We ran r2SCAN+rVV10 shifted to the HSE06 gap on AgPd3Cl8 (space group C2/m) and found that its n at 589 nm is 1.62.
When Al$_6$N$_{30}$O$_2$Si$_{18}$Y (space group P1, triclinic) is calculated with r2SCAN shifted to the HSE06 gap, the n at 589 nm is 1.64.
When Cl$_8$Fe$_2$KPd (space group C2/m, monoclinic) is calculated with r2SCAN+U+rVV10 shifted to the HSE06 gap, the n at 589 nm is 1.48 and the direct optical absorption coefficient α at λ = 589 nm is 15 per μm.
When Br$_8$Cu$_3$Rb$_2$ (space group P$\bar{1}$, triclinic) is calculated with r2SCAN+rVV10 shifted to the HSE06 gap, the refractive index at 589 nm for light polarized at 28° to b is 2.15, the refractive index at 589 nm at 52° to the c axis is 2.45 and the index of refraction at 43° to the a-axis for a wavelength of 589 nm is 2.83.
When Cr$_2$K$_2$Te$_6$U (space group C2/m, monoclinic) is calculated with r2SCAN+rVV10 shifted to the HSE06 gap, the RI (λ = 589 nm, ⊥ ab plane) is 2.68, the RI at 589 nm (along b) is 3.33 and the refractive index n along [100] at λ = 589 nm is 3.44.
We ran r2SCAN+rVV10 shifted to the HSE06 gap on Cl$_6$CsOsTl (space group C2, monoclinic) and found that its n at 589 nm is 1.41 and its direct optical absorption coefficient α at λ = 589 nm is 6.2 per μm.
We ran r2SCAN+rVV10 shifted to the HSE06 gap on Br$_4$HRu (space group C2/c, monoclinic) and found that its n at 589 nm is 2.17.
When F$_9$K$_3$NaPd$_2$ (space group P$\bar{3}$m1, trigonal) is calculated with r2SCAN shifted to the HSE06 gap, the n at 589 nm is 1.73.
We ran r2SCAN+rVV10 shifted to the HSE06 gap on Ba$_4$Cl$_{10}$K (space group C2/m, monoclinic) and found that its n at 589 nm is 2.92.
We ran r2SCAN shifted to the HSE06 gap on AsCuNa$_2$ (space group Cmcm, orthorhombic) and found that its n at 589 nm is 2.97.
We ran r2SCAN+U shifted to the HSE06 gap on O$_{12}$TaTi$_5$ (space group C2/m, monoclinic) and found that its n at 589 nm is 2.05.
When hexagonal LaCeH$_{2}$S$_{2}$ (space group P$\bar{6}$m2, hexagonal) is calculated with r2SCAN shifted to the HSE06 gap, the n$_{⊥c}$ (λ = 589 nm) is 2.52 and the refractive index along the c axis at 589 nm is 2.42.
When K4Ru2H7P4O18 (space group P21/c) is calculated with r2SCAN shifted to the HSE06 gap, the RI (λ = 589 nm, ⊥ ab plane) is 0.00, the RI at 589 nm (along b) is 1.60 and the refractive index n along [100] at λ = 589 nm is 1.69.
When CePuRb$_2$Se$_4$ (space group P2/m, monoclinic) is calculated with r2SCAN+rVV10 shifted to the HSE06 gap, the refractive index at 589 nm for light polarized nearly perpendicular to the ab plane is 2.10, the RI at 589 nm (along b) is 2.33 and the index of refraction at 4° to the a-axis for a wavelength of 589 nm is 2.35.
We ran r2SCAN+rVV10 shifted to the HSE06 gap on K2CrHf2Se6 (space group C2/m) and found that its n at 589 nm is 1.95.
We ran r2SCAN shifted to the HSE06 gap on Ca3ReO6 (space group P21/c) and found that its n at 589 nm is 0.97.
When Ba3Mn2TaO9 (space group C2/m) is calculated with r2SCAN+U shifted to the HSE06 gap, the n at 589 nm is 2.82.
We ran r2SCAN shifted to the HSE06 gap on AgSO4 (space group P-1) and found that its n at 589 nm is 4.20.
When AgF$_7$Ir (space group Pnma, orthorhombic) is calculated with r2SCAN shifted to the HSE06 gap, the n at 589 nm is 2.98.
We ran r2SCAN+rVV10 shifted to the HSE06 gap on AuCl$_4$K$_2$ (space group P4/mmm, tetragonal) and found that its n at 589 nm is 0.72.
We ran r2SCAN shifted to the HSE06 gap on AgCuF$_5$Na (space group C2/c, monoclinic) and found that its n at 589 nm is 0.86.
We ran r2SCAN+rVV10 shifted to the HSE06 gap on BrCoS (space group Pmmn, orthorhombic) and found that its n at 589 nm is 3.28.
When NiOSSn (space group P$\bar{1}$, triclinic) is calculated with r2SCAN shifted to the HSE06 gap, the index of refraction at 20° to the a-axis for a wavelength of 589 nm is 3.94, the index of refraction at 589 nm for light polarized almost perpendicular to the ac-plane is 4.27 and the refractive index at 589 nm at 19° to the c axis is 4.87.
When C$_4$H$_2$N$_3$S$_2$ (space group P$\bar{1}$, triclinic) is calculated with r2SCAN+rVV10 shifted to the HSE06 gap, the n at 589 nm is 1.21.
We ran r2SCAN+rVV10 shifted to the HSE06 gap on C$_{31}$H$_{26}$N$_2$O$_4$S$_2$ (space group P1, triclinic) and found that its n at 589 nm is 1.78 and its direct optical absorption coefficient α at λ = 589 nm is 6.1 per μm.
We ran r2SCAN+U shifted to the HSE06 gap on CsUCl4 (space group C2/c) and found that its n at 589 nm is 1.48.
We ran r2SCAN shifted to the HSE06 gap on lithium iridate (Li$_2$IrO$_3$) (space group P$\bar{1}$, triclinic) and found that its refractive index at 589 nm at 27° to the c axis is 2.31, its refractive index at 589 nm for light polarized at 57° to b is 2.90 and its index of refraction at 30° to the a-axis for a wavelength of 589 nm is 5.35.
We ran r2SCAN+rVV10 shifted to the HSE06 gap on Ag$_3$C$_2$O$_6$ (space group P$\bar{1}$, triclinic) and found that its refractive index at 589 nm for light polarized nearly perpendicular to the ab plane is 0.68, its index of refraction at 31° to the a-axis for a wavelength of 589 nm is 1.84 and its refractive index at 589 nm for light polarized at 34° to b is 2.25.
When ClCuSe (space group Cmce, orthorhombic) is calculated with r2SCAN+rVV10 shifted to the HSE06 gap, the n at 589 nm is 1.28.
We ran r2SCAN shifted to the HSE06 gap on Ca$_2$K$_3$O$_6$Rh (space group C2/m, monoclinic) and found that its n at 589 nm is 1.26.
When Cl$_3$MoS$_2$ (space group P2$_1$/c, monoclinic) is calculated with r2SCAN+U+rVV10 shifted to the HSE06 gap, the RI (λ = 589 nm, ⊥ ab plane) is 2.67, the refractive index n along [100] at λ = 589 nm is 2.73 and the RI at 589 nm (along b) is 2.91.
When F$_3$N$_2$Pd$_2$ (space group C2/m, monoclinic) is calculated with r2SCAN+rVV10 shifted to the HSE06 gap, the n at 589 nm is 1.77.